First-principles data

Mg2Sc2Pd [#139], neutral Pd antisite on the Sc site, 25 atoms per supercell, pure elements as reference
functional: rMS-RPBEl
remark: doubtful: it includes the strain energy of another functional's geometry
formation energy: -0.68 eV